At the r²SCAN+rVV10 level, the band of the rock of CH3 bonded to C (mixed with the rock of CH2 bonded to C and N; the lower in wavenumber of 2 such; 2 modes per cell) at the reacting site after the step Hf(NEtMe)4 → Hf(NEtMe)3* + NEtMe* on clean low-quartz SiO₂(0001) terminated by siloxane bridges (cell area 1.4 nm²) (remark: the product may have lower forms) shows a weight of the assigned motion in the band of 46 %. At the r²SCAN+rVV10 level, the band of the skeletal bend at Si bonded to three F and two Ru (mixed with the Ru-F stretch of F bonded to Ru and Si; the lower in wavenumber of 2 such; one mode per cell) at the reacting site before the step F* + SiF3* → SiF4 (earlier: SiF4 dissociates at its bond to F) on pristine Ru(0001) (cell area 1.0 nm²) shows a weight of the assigned motion in the band of 61 %. According to r²SCAN+rVV10, the band of the Si-Ge stretch of GeH2 bonded to C and Si (mixed with the motion of the slab's own bonds; rock of GeH2 bonded to C and Si; one mode per cell) at the reacting site after the step GeH3CH3(g) → GeH2CH3* + H* (at the two atoms of one dimer (bare Si and bare Si)) on (2×1) reconstruction of clean Si(001) (cell area 2.4 nm²) (remark: the product may have lower forms; less sure, as it couples to atoms that were held) has a weight of the assigned motion in the band of 30 %.